{"formula": "pristine Rh(111)", "case": "Si atom (in C4H10NSi; bonded to N, and to 3 Rh of the surface) of reacted SiH3(NEt2) (split into C4H10NSi (on Rh) and 3 × H (on Rh)), adsorbed at an areal density of 1.01/nm²", "xc": "r2SCAN on r2SCAN+rVV10 geometries", "remark": "other products may be lower", "ground-state partial charge on Si from Bader analysis [e]": 1.83, "Bader charge of Si with the core hole (hole charge included) [e]": 0.91, "number of electrons gained by the adsorbate on core-hole formation from Bader analysis, which overestimates the charge transfer": 1.75}
{"formula": "(10-10)-oriented AlN functionalized with a single NH2 at every surface Al site and a single H at every surface N site", "case": "reaction N-AlH2(NMe3)* + NH3 → N-AlH(NH2)(NMe3)* + H2 (co-reactant's ligand exchange; following N-H* + AlH3(NMe3) → N-AlH2(NMe3)* + H2; the grafted Al is bonded to one N and two NH2 of the surface), in-plane supercell area of 0.93 nm²", "xc": "rev-vdW-DF2//r2SCAN+rVV10", "remark": "r2SCAN+rVV10 missed its lab check on barriers", "E(TS) − E(adsorbed reactants) [eV]": 0.67, "saddle-point energy relative to the reactant asymptote [eV]": 0.26, "ΔE‡_rev (adsorbed products → TS) [eV]": 1.01, "largest energy rise from any state to any later state along the reaction coordinate, including product desorption [eV]": 0.67}
{"formula": "Si0.5Ge0.5(100)-(2×1), with one H on each dimer atom", "case": "etch step (*Ge)(*Si)Ge(OH)2 + H2O(g) → (*Ge)Ge(OH)3 + *SiH (H2O breaking the Ge-Si back bond; once the site has reacted with 1 H2O), at the Ge that starts bonded to O at 1.79, O at 1.80, Si at 2.40 and Ge at 2.44 Å, whose 2.40 Å bond breaks, 1.22 nm² cell", "xc": "r2SCAN+rVV10", "remark": "its k-points omit Γ, so the gap may be too wide; one random arrangement of the alloy", "slab HOMO energy vs. vacuum before the reaction step [eV]": -5.06, "vacuum-aligned LUMO level of the starting slab [eV]": -3.37}
{"formula": "SiH3Cl* dissociation to SiH2Cl* + H* over Br-precovered (8.8 nm⁻²), Si-terminated C54-TiSi2(111)", "case": "in-plane cell area 1.36 nm²", "xc": "harmonic transition-state theory on rev-vdW-DF2", "remark": "this method missed its lab check on clean surfaces' barriers; the surface itself rearranges; the layer rearranges into a lower form than its reference; the layer has a lower arrangement that the search missed; the barrier may be too high, as the path starts above the reactants' lowest state; counts from the reactant's rearranged layer; the top may be too high, as its layer is in a higher form than the reactant's; the search may have missed a lower arrangement of the layer; may include a further rebuilding of the surface; the layer is metastable", "200 °C forward rate constant, log10(k/s⁻¹)": -7.6, "300 °C forward rate constant, log10(k/s⁻¹)": -4.4, "400 °C forward rate constant, log10(k/s⁻¹)": -2.0}